formula, case, functional, remark, Bader charge of O (ground state) [e], "Bader charge of O (with the core hole, counting its charge) [e]"
"SiO2(101) (α-cristobalite, single SiOH: 4.9 nm⁻²)", "surface O atom (bonded to H and Si, and to W of the adsorbate; donating an H bond to O; 0.3 Å below the adsorbate-free surface's top heavy atom) beside the adsorbed product of the step O-WF5* + Si2H6 → O-WHF4* + SiH2(SiH3)F (earlier: WF6 binds at O-H and loses F as HF), coverage 0.61 per nm²", r2SCAN on r2SCAN+rVV10 geometries, the product may have lower forms, -1.48, -1.04